Computed values

r²SCAN on HSE06 geometries run on monoclinic HfO₂ (P2₁/c, #14), indium–copper complex (In_{Hf}–Cuᵢ), charge +1, spin 1/2, about C1 symmetry, nucleus: In with 7 O at 2.11 to 2.38 Å and 1 Cu at 2.51 Å, part of the defect, 2.51 Å from the atom with the most spin (remark: the isotropic part lacks core polarization) finished: isotropic part of the ¹¹⁵In hyperfine interaction = -26.0 MHz, ¹¹⁵In dipolar hyperfine coupling T (A∥ = A_iso + 2T) = -0.69 MHz
r²SCAN on HSE06 geometries run on m-ZrO₂, germanium–lanthanum complex (Ge_{Zr}–La_{Zr}), charge 0, spin 1/2, about C1 symmetry, nucleus: Zr with 7 O at 2.02 to 2.37 Å, 2.13 Å from the atom with the most spin (remark: a lower, rearranged state exists; the isotropic part is numerically unsure by about 3 MHz; the isotropic part lacks core polarization; in a test radical the isotropic part was over 25% off the all-electron value) finished: a_iso(⁹¹Zr) = 11.5 MHz
ωB97M-V/C-PCM//B3LYP-D4 run on oxidative attack of Br₂ on the Zn–Te bond of the Zn(OH)(H₂O)₂–TeH cluster model of ZnTe in water, extra explicit H2O: 3, etchant: 1 mol/L, reaction type: multistep oxidation (remark: this method missed its lab check; the change with temperature is unreliable; the metal has fewer neighbors than in many solids, so may react far more easily than its film; the metal may hold too few waters; ωB97M-V's barriers on metals are below measured ones) finished: log10 of the reaction rate per bond in 1/s from the Eyring equation at 80 °C with 1 M etchant = 10.8
DFT-PBEsol run on N diffusion along the coincidence interface of Ru(0001) with TiN(001), 16:11 lattice match, 4.3° rotation, strains of 3.1% and -0.2% in TiN (remark: the same calculation in r2SCAN missed its lab check; an idealized interface) finished: N_i migration barrier, [21̄1̄0] direction = 1.37 eV, N_i migration barrier, [011̄0] direction = 1.37 eV
RPBE//r²SCAN+rVV10 run on otherwise clean Si(001)-2×1, reaction SiH2Cl* → SiH2* + Cl* (decomposition of an adsorbed fragment; the group's Cl moves to a surface Si atom that is three or more bonds from its site, and its Si atom bonds to a surface Si atom that is two bonds from its site) at the two atoms of one dimer (Si-SiH2Cl and Ge-Cl), 2.36 nm² cell (remark: not checked against measurements; a state with two lone dangling bonds may have a lower, spin-polarized form; the reference surface relaxed to a lower form) finished: ΔE_rxn = -0.21 eV
binary-encounter-Bethe (BEB) theory on G0W0 levels//ωB97X-D3(BJ) run on gaseous B2H6, name: diborane (remark: not checked against measurements) finished: total electron-impact ionization cross section at 200 eV = 4.49 Å², total electron-impact ionization cross section at 500 eV = 2.55 Å², total electron-impact ionization cross section at 1000 eV = 1.53 Å²
DFT-PBEsol run on cubic CaF₂, diffusion of interstitial tin, path: the lowest for long-range travel, charge 0 (remark: depends on the cell's size; a rival form or path lies close; not checked against measurements) finished: volume of migration, defined as +∂Em/∂p = 5.4 Å³, strain derivative of the migration barrier for biaxial strain in the (001) plane (tensile positive), minimum over orientations = -120 meV/%, strain derivative of the migration barrier for biaxial strain in the (001) plane (tensile positive), maximum over orientations = 58 meV/%, smallest signed change in migration barrier per unit tensile strain over all orientations, uniaxial stress along [110] = -147 meV/%, maximum strain derivative of the migration barrier over orientations, uniaxial stress along [110] (tensile strain positive) = 85 meV/%
rev-vdW-DF2 run on bare Cu(110), band of the umbrella of CH3 bonded to N (mixed with the antisymmetric deformation of CH3 bonded to Si; 2 modes per cell) at the reacting site after the step SiMe3(NMe2) → SiMe3* + NMe2*, 1.1 nm² cell (remark: such values missed their lab check in r2SCAN+rVV10; the product may have lower forms) finished: intensity-weighted band centre (harmonic) = 1385 cm⁻¹
binary-encounter-Bethe (BEB) theory on G0W0 levels//ωB97X-D3(BJ) run on gaseous SeF, name: selenium monofluoride (remark: not checked against measurements) finished: electron collisional ionisation rate coefficient in a Maxwellian plasma with kT_e = 2 eV = 1.7e-16 m³/s, electron collisional ionisation rate coefficient in a Maxwellian plasma with kT_e = 3 eV = 1.3e-15 m³/s, electron collisional ionisation rate coefficient in a Maxwellian plasma with kT_e = 5 eV = 7.5e-15 m³/s, electron collisional ionisation rate coefficient in a Maxwellian plasma with kT_e = 10 eV = 3.7e-14 m³/s
r²SCAN with HSE06 band edges run on MgAl₂O₄ spinel, potassium incorporated on the aluminum sublattice (K_{Al}) (remark: a further charge may be stable) finished: maximum stable charge state, q_max = 0.00 e, q_min (lowest stable charge state) = -2 e
LAK on r²SCAN geometries run on amorphous Ga₂O₃, H atom (neighbours Ga at 1.64 Å (which has 4 O), Ga at 1.81 Å (4 O); nearest O at 2.35 and 2.36 Å) at an O vacancy with one H 2.6 Å away (charge -1; as H on metal; the missing O was bonded to 4 Ga; the metals nearest to the vacant site are Ga at 1.5 Å, Ga at 1.8 Å, Ga at 2.3 Å, Ga at 2.3 Å and Ga at 3.3 Å) (remark: such values missed their lab check, which had only other elements; a learned potential made the glass; metals trap two of the electrons) finished: ²H quadrupole coupling constant C_Q = 0.057 MHz, asymmetry ηQ of the quadrupole coupling tensor = 0.80
r²SCAN+rVV10 run on free-standing (100)-cut membrane of rutile-structured GeO₂ (P42/mnm) comprising 6 cationic layers, 2×2 slab model with a 51 Å² cross section, 3 HF added to each of its two faces (remark: not checked against measurements; sensitive to the arrangement of H; the k-mesh can miss a band edge) finished: E_vac − E_CBM(bulk) at the surface with the higher vacuum level = 5.98 eV, E_vac − E_CBM(bulk) at the face with the lower vacuum level = 5.46 eV
DFT-PBEsol run on bare InAs(110) surface, band of the antisymmetric Si-C stretch of CH3 bonded to Si (mixed with the rock of CH3 bonded to Si; one mode per cell) at the reacting site after the step SiMe3(NMe2) → SiMe3* + NMe2*, cell area 1.6 nm² (remark: the product may have lower forms) finished: d_avg of the bonds involved in the stretching mode = 1.874 Å
DD-RSH-CAM + a hydrogenic model with r²SCAN's band mass run on InN (indium nitride), selenium incorporated on the nitrogen sublattice (Se_{N}) (remark: an unsure finite-size correction; this method missed its lab check) finished: (+/0) CTL above the VBM = 0.68 eV, (+/0) CTL below the CBM = 0.00 eV
PBEsol ΔSCF on HSE06 geometries run on amorphous HfO₂ on an amorphous InGaZn₄O₇ substrate, Hf atom (bonded to 5 O at 1.98 to 2.11 Å; 3.2 Å from the defect's centre; 1.0 Å into the amorphous HfO2 from the interface) at an O vacancy with added 2 H (charge +2; 1.4 Å into the amorphous InGaZn4O7 from the interface) in a stack (remark: atoms' shifts narrowly missed their lab check; one small model of the interface; includes a wider rearrangement of the stack; atoms move off their sites; the frozen core made Hf's shifts 21% too large in test molecules) finished: Hf 4f chemical shift relative to the same atom in the absence of the defect = 0.03 eV, Hf 4f chemical shift due to initial-state effects, relative to the same atom in the defect-free system = -0.01 eV, final-state term of ΔEB(Hf 4f) relative to the same atom in the defect-free model = 0.04 eV
optB88-vdW//rev-vdW-DF2 run on reaction Cu(P(CH3)3)(Cp)* → Cu(cyclo[CCHCHCHCH])(P(CH3)3)* + H* on Al-terminated θ-CuAl2(001) precovered with 6.6 CH3 per nm², surface cell area 1.83 nm² (remark: the same calculation in rev-vdW-DF2 missed its lab check on clean surfaces' barriers; the layer rearranges into a higher form than its reference, and a lower one may exist; it binds differently on the clean surface) finished: change in apparent activation energy relative to the clean surface, both measured from the gas phase = 1.14 eV
rev-vdW-DF2 run on RuAl(110) slab, Al/Ru-terminated, with adsorbed atomic O finished: net QTAIM charge on the adsorbate = -1.18 e, Δφ on adsorption at 1.01 nm² per adsorbate = 0.13 eV, upper end of the adsorbate's harmonic vibrational spectrum = 487 cm⁻¹
harmonic transition-state theory on optB88-vdW//rev-vdW-DF2 run on Ti(CH₃)Cl₃(ads) → Ti(CH₃)Cl₂(ads) + Cl(ads) on Al₃Ti(110) (Al termination, H precoverage 17.1 nm⁻²), surface cell area 1.4 nm² (remark: the same calculation in rev-vdW-DF2 missed its lab check on clean surfaces' barriers; the search may have missed a lower arrangement of the layer; may be too fast, as any rise to the separated fragments isn't counted) finished: log10(kf/s⁻¹) at 200 °C = 11.1, log10(kf/s⁻¹) at 300 °C = 11.3, log10(kf/s⁻¹) at 400 °C = 11.5
r²SCAN+rVV10//rev-vdW-DF2 run on elementary step N₂O* ⟶ NO* + N* on a Ru(0001) surface precovered with 2,3-dimethylbutadiene at 1.3 nm⁻², 1.59 nm² cell, dmbd: 2,3-dimethylbutadiene (remark: the same calculation in rev-vdW-DF2 missed its lab check on clean surfaces' barriers; the top lies below the separated reactants or products) finished: Ea from the adsorbed reactant = -0.01 eV, Ea of the reverse step, with the products adsorbed apart as the reference = 2.32 eV, saddle-point energy with respect to the gaseous reactant = -1.55 eV
harmonic transition-state theory on rev-vdW-DF2 run on conversion of adsorbed CH₃O and adsorbed NH₃ into adsorbed CH₃OH and adsorbed NH₂ on Hf/N-terminated HfN(100) (remark: this method missed its lab check on barriers; a lower minimum lies just before the saddle) finished: log₁₀(k1/s⁻¹), forward step, per site with θ = 1 for each adsorbed reactant, T = 200 °C = 1.0, log₁₀(k1/s⁻¹), forward step, per site with θ = 1 for each adsorbed reactant, T = 300 °C = 2.8, log₁₀(k1/s⁻¹), forward step, per site with θ = 1 for each adsorbed reactant, T = 400 °C = 4.1
collision-limit rate theory on ωB97M-V//ωB97X-D3(BJ) run on the gas-phase ligand exchange TiH3Cl + AlH3 → TiH4 + AlH2Cl (remark: not checked against measurements; no saddle was found, and the real rate may be far lower; the pair may be trapped as a complex) finished: log10 per-collision reaction probability (upper bound, 100 °C, high-pressure limit) = -6.6, log10 per-collision reaction probability (upper bound, 200 °C, high-pressure limit) = -5.3, log10 per-collision reaction probability (upper bound, 300 °C, high-pressure limit) = -4.4, log10 per-collision reaction probability (upper bound, 400 °C, high-pressure limit) = -3.7
rev-vdW-DF2 run on Q³ α-cristobalite SiO₂(101) surface (4.9 SiOH nm⁻²), band of the symmetric C-H stretch of CH3 bonded to Si (3 modes per cell) at the reacting site before the step O-SiMe3* + MgCp2 → O-Mg(C5H5)* + Si(C5H5)Me3 (earlier: SiMe3(NMe2) binds at O-H and loses NMe2 as HNMe2), cell area 1.6 nm² (remark: such values missed their lab check in r2SCAN+rVV10) finished: intensity-weighted band centre (harmonic) = 2931 cm⁻¹
binary-encounter-Bethe (BEB) theory on G0W0 levels//ωB97X-D3(BJ) run on gaseous SiOCl(OH), name: chloro(hydroxo)oxosilicon (remark: this method missed its lab check) finished: maximum total ionisation cross section by electron impact = 9.22 Å²
r²SCAN+rVV10 run on hydrogenated amorphous SiC with 42 atomic percent hydrogen (simulated as Si₄₀C₄₄H₆₀), reaction Si-Si + CH3OH → Si-OCH3 + H-Si of one molecule with one Si-Si bond, with the molecule sitting beside a chosen 2.47 Å Si–Si bond, before reaction, whose attacked Si is bonded to 3 C and 1 Si and whose leaving Si is bonded to 3 C and 1 Si at 101°, 110° and 119° to it (remark: the glass is a bond-switching model) finished: QTAIM charge of the attacked Si center = 2.07 e, partial charge (Bader) on the leaving Si = 1.95 e, Bader charge of the molecule-derived O = -1.21 e, QTAIM charge of the transferred H atom = 0.61 e
r²SCAN+rVV10//rev-vdW-DF2 run on CoH(PF₃)₄* → Co(PF₃)₄* + H* on Cl-precovered Co/Si-terminated CoSi(100) (6.4 Cl/nm²), surface cell area 1.56 nm² (remark: the same calculation in rev-vdW-DF2 missed its lab check on clean surfaces' barriers; the slab's lower magnetic state isn't used; the clean surface's value is doubtful) finished: change in apparent activation energy relative to the clean surface, both measured from the gas phase = 1.13 eV
binary-encounter-Bethe (BEB) theory on G0W0 levels//ωB97X-D3(BJ) run on gaseous Ru(CO)(PH3), name: carbonyl(phosphine)ruthenium (remark: not checked against measurements; a ground state's spin is unsure) finished: maximum total ionisation cross section by electron impact = 16.5 Å², electron energy E_max at peak ionization cross section = 68 eV
rev-vdW-DF2 run on C2 adsorbed on Ru/Si-terminated CsCl-type RuSi(110) precovered with 12.3 Si per nm², 0.97 nm² cell (remark: this method missed its lab check on clean surfaces; the surface itself rearranges) finished: ΔEf [CH₄(g)/H₂(g) reference] = 3.85 eV, adsorption energy relative to that on the clean surface (positive = destabilized) = -0.47 eV
ωB97M-V/SMD//B3LYP-D4 run on aqueous cleavage of the Si-C bond of Si(OH)-CH2 at a corner of the cage Si4(CH2)6, whose other corners bear H (a cluster model of SiC) by water, dissociative pathway, +3 explicit H2O, plain water (remark: this method missed its lab check) finished: electronic complexation energy (reactant complex minus separated reactants) = -29.0 kJ/mol, electronic energy of the first transition state relative to the separated reactants (Si-C breaks and 3 H transfers) = 166.2 kJ/mol, electronic energy of the intermediate relative to the separated reactants (with the bond broken and nothing in its place) = 62.5 kJ/mol, electronic energy change from the isolated reactants to the product complex = -100.2 kJ/mol
ωB97M-V/SMD//B3LYP-D4 run on NH₃-aided hydrolysis (aq) of Si-O in Si(OH)₂-O, ring Si(OH)₂O(SiH₂O), strained SiO₂ cluster model, 3 extra explicit H2O, [etchant] = 1 M, associative pathway (remark: this method missed its lab check) finished: electronic complexation energy (reactant complex minus separated reactants) = -67.6 kJ/mol, electronic energy of the first transition state (Si–O bond formation with hydrogen transfer) with respect to the isolated reactants = -40.3 kJ/mol, E_elec rel. to isolated reactants (INT, adduct) = -100.0 kJ/mol, electronic energy change from the isolated reactants to transition state 2 (Si-O bond dissociation) = -92.6 kJ/mol, electronic energy change from the isolated reactants to the product complex = -155.0 kJ/mol
r²SCAN ΔSCF run on amorphous indium gallium zinc oxide with an atomic ratio of In:Ga:Zn = 1:3:2, Ga atom (with a share of the trapped electrons; neighbours O at 1.89, 1.89 and 1.91 Å; nearest metal Ga at 2.38 Å; 1.74 Å from the defect) at an O vacancy holding one H (charge -1; as H on metal; the missing O was bonded to 2 Ga and 1 Zn; nearest metals Ga at 1.5 Å, Ga at 1.7 Å, Zn at 2.3 Å, Ga at 3.2 Å and Ga at 3.3 Å) (remark: not checked against measurements; a learned potential made the glass; metals trap two of the electrons, and in HSE06 such forms are almost never as stable as charge +1; without the cell's charged background, about 0.2 eV higher per unit of positive charge) finished: ΔEB(Ga 2p) with respect to the pristine-film Ga average = -0.45 eV
TASK on r²SCAN geometries run on α-Ga2O3 (R-3c) with Sb on 6.25% of the Ga sites (2.6×10²¹ cm⁻³), periodic array of neutral dopants, at the undoped r2SCAN lattice, no spin-orbit coupling (remark: not checked against measurements) finished: average energy of the Sb p-derived conduction-band level, referenced to the valence band maximum = 7.32 eV, bottom of the Sb p level in the conduction band (above the valence band edge) = 6.81 eV, top of the Sb p level in the conduction band above the valence band edge = 7.72 eV, fractional occupation of the Sb p level in the CB = 0.0 %, share on Sb of the Sb p level in the conduction band = 41 %
RPBE//rev-vdW-DF2 run on the reaction Co(tmeda)Cl2* + Si* → Co(tmeda)Cl* + SiCl* on Co/Si-terminated CoSi2(110), tmeda: tetramethylethylenediamine finished: activation energy relative to the separately adsorbed reactants = 0.33 eV